Formula  Case  Theory  Remark  Result
OH-terminated α-cristobalite SiO₂(101), 4.9 single SiOH/nm²  reaction O-SiMe3* + ZnEt2 → O-ZnEt* + SiMe3Et (inhibitor's displacement; following O-H* + SiMe3(NMe2) → O-SiMe3* + HNMe2; the grafted Si is bonded to one O of the surface), 1.63 nm² simulation cell  rev-vdW-DF2//r2SCAN+rVV10  not checked against measurements  adsorption energy prior to reaction, negative for binding -0.58 eV; ΔE_rxn from the separated reactants to the separated products 0.17 eV; reaction energy excluding product desorption (separated reactants to adsorbed products) -0.30 eV; E_des of the gaseous product 0.47 eV
Si(111) with one H on each top Si atom  etch step (*Si)3SiCl + Cl2(g) → (*Si)2SiCl2 + *SiCl (Cl2 breaking the Si-Si back bond), in-plane supercell area: 1.15 nm2  HSE06-D3(BJ)//r2SCAN+rVV10  not checked against measurements  pre-reaction adsorption energy, negative for a bound state -0.25 eV
clean Si₀.₅Ge₀.₅(001)-(2×1) surface, pseudomorphically strained to Si (−2.0% strain)  reaction SiH3CH3(g) → SiH2CH3* + H* (dissociative adsorption; SiH2CH3 goes to the Si atom and H to the Ge atom) at the two atoms of one dimer (bare Si and bare Ge), 2.36 nm² simulation cell  RPBE//r2SCAN+rVV10  not checked against measurements; one random arrangement of the alloy  adsorption energy prior to reaction, negative for binding 0.17 eV; reaction energy ΔE, separated reactants → product -1.19 eV
clean Ge(001)-(2×1) surface  reaction SiH3Cl(g) → SiH2Cl* + H* (dissociative adsorption) at the two atoms of one dimer (bare Ge and bare Ge), 2.56 nm² simulation cell  rev-vdW-DF2//r2SCAN+rVV10  not checked against measurements  adsorption energy prior to reaction, negative for binding -0.29 eV; reaction energy ΔE, separated reactants → product -1.27 eV
β-Si₃N₄(0001) slab covered with 6.0 Cl/nm² and 6.0 NH/nm²  etch step (*N)2(*NH)SiCl + HF(g) → (*N)2(*NH)SiF + HCl(g) (HF replacing Cl), lateral cell size: 1.50 nm²  rev-vdW-DF2//r2SCAN+rVV10  not checked against measurements  pre-reaction adsorption energy (negative = favorable) -0.17 eV; ΔE (separated reactants → separated products) -0.54 eV; final-state energy relative to the separated reactants (products still adsorbed) -0.74 eV; desorption energy of the gas-phase product 0.20 eV
hydroxylated monoclinic HfO2(-111), with 2.3 terminal OH and 2.3 bridging OH per nm²  reaction (O)2HfCl2* + H2O → (O)2HfCl(OH)* + HCl (co-reactant's ligand exchange; following O-H* + HfCl4 → O-HfCl3* + HCl and then O-H* + O-HfCl3* → (O)2HfCl2* + HCl; the grafted Hf is bonded to two O of the surface), 1.31 nm² cell  HSE06-D3(BJ)//r2SCAN+rVV10  not checked against measurements; the reference surface relaxed to a lower form  adsorption energy prior to reaction, negative for binding -1.51 eV; ΔE_rxn from the separated reactants to the separated products 0.52 eV; reaction energy for the lowest-energy site found, between separated reactants and separated products 0.43 eV; reaction energy excluding product desorption (separated reactants to adsorbed products) 0.39 eV; E_des of the gaseous product 0.12 eV